Si2CN4 (space group #41), (1 0 0) facet, 13.8 Å slab; DFT (PBE); valence band maximum below the vacuum level 6.58 eV